Task: estimate the DFT (r2SCAN) result for La2AgPt5Al4 (space group Cmmm) (remark: doubtful).
Answer: density of states within about 0.4 eV of the Fermi level 0.458 states/eV per atom

Task: estimate the DFT (LDA) result for MnPd (space group P4/mmm, no. 123).
Answer: density of states within about 0.4 eV of the Fermi level 0.669 states/eV per atom and largest spin moment on one atom 3.395 μB
As measured, MnPd (CuAuI type, P4/mmm) has an ordered moment of 4.4 μB (for Mn, 298 K, neutron diffraction).